First-principles data

r2SCAN gives the He interstitial in hexagonal Ti3N4 (P63/m) (remark: in a cell of 28 atoms) a He binding energy (one added atom) of -0.05 eV and a volume occupied by a single inserted He atom of 4.0 Å^3.